DFT results

With PBE0-D3(BJ) on r2SCAN+rVV10 geometries, we obtain for the reaction Si-H + H2 → Si-H + H2 of one molecule with one Si-H bond in a-SiN:H ([H] = 20 at.%, cell composition Si44N62H26) (attack at Si bearing 1 H and 3 N, leaving H attached to 1 Si, one 1.47 Å bond chosen as representative) (remark: the same calculation in r2SCAN+rVV10 missed its lab check on reaction energies; the glass is a bond-switching model; an exchange, so it measures only a rearrangement of the glass) a net reaction energy (zero at infinitely separated molecule and glass, byproduct evolved as free gas, exothermic negative) of 0.00 eV.